Simulation summary

Q: What does DFT-r2SCAN give for MgC2 (space group P6/mmm)?
A: The magnetic moment is 0.00 μ_B/atom.

Task: estimate the DFT-r2SCAN result for Ca2La3Ge5 (space group Pnma) (remark: the magnetic order is undecided).
Answer: magnetic moment 0.12 μ_B/atom

Task: estimate the DFT-r2SCAN result for La3Sc2AlO9 (space group C2/c, monoclinic).
Answer: magnetic moment 0.00 μ_B/atom

Task: estimate the DFT-r2SCAN result for FeOs4AlB2 (space group P-6m2).
Answer: magnetic moment 0.00 μ_B/atom

Task: estimate the DFT-r2SCAN result for Bi2MnHfS6 (space group C2/m).
Answer: magnetic moment 0.00 μ_B/atom

Q: What does r²SCAN+U give for Fe3Mo2F15 (space group C2/m, monoclinic) (remark: the magnetic order is undecided)?
A: The magnetic moment is 0.00 μ_B/atom.

Task: estimate the r²SCAN+rVV10 result for Mg3SnP2Se2 (space group Pmmm).
Answer: magnetic moment 0.00 μ_B/atom

Task: estimate the DFT-r2SCAN result for LuGaO (space group Cmcm, orthorhombic).
Answer: magnetic moment 0.00 μ_B/atom

Task: estimate the DFT-r2SCAN result for RbTiCdAs2 (space group Pbcm, orthorhombic) (remark: the magnetic order is undecided).
Answer: magnetic moment 0.20 μ_B/atom

Q: What does r²SCAN+U give for Co2Au2O5 (space group P42mc, tetragonal)?
A: The magnetic moment is 0.00 μ_B/atom.

Q: What does DFT-r2SCAN give for WNi3 (space group Cm)?
A: The magnetic moment is 0.00 μ_B/atom.

Task: estimate the r²SCAN+U result for cubic RbMnF3.
Answer: magnetic moment 0.00 μ_B/atom